DFT results

magnesium gallium tin nitride (MgGa2SnN4) (space group I-42m), In_Sn center, substituted fraction x = 1/4; r2SCAN+D3(BJ) (remark: doubtful); total spin magnetic moment of the cell 0.392 Bohr magnetons; maximum local spin moment 0.081 Bohr magnetons
K2Ca2PAs (space group P4mm), neutral H_i center, 24-atom supercell; r2SCAN; total spin magnetic moment of the cell 1 Bohr magnetons; maximum local spin moment 0.236 Bohr magnetons
palmierite-type Ba3Nb2O8, Er_Nb center, substituted fraction x = 1/4; r2SCAN; total spin magnetic moment of the cell 5 Bohr magnetons; maximum local spin moment 3.174 Bohr magnetons
Sn2F3Cl (space group P2_13), Se_Cl center, substituted fraction x = 1/4; r2SCAN; total spin magnetic moment of the cell 1 Bohr magnetons